{"formula": "a free-standing (011) film of 8 cation layers cut from polar orthorhombic (Pca21) Hf0.5Zr0.5O2", "case": "polar axis c, Hf and Zr in alternate planes, with 1 × (F⁻ added on the positive face and H⁺ added on the negative face) per 37 Å² cell", "xc": "r²SCAN+rVV10", "remark": "not checked against measurements; the bare film is only metastable", "E_ads per charge pair put on the faces of the bare film by taking up HF (negative if favourable) [eV]": -3.578}